First-principles data

crystal	space group	theory	density ρ [g/cm3]	cohesion energy [eV per atom]	density of states at the Fermi level [per eV per atom]
Hf4SiN2H	#63	r2SCAN	12.28	6.48	0.345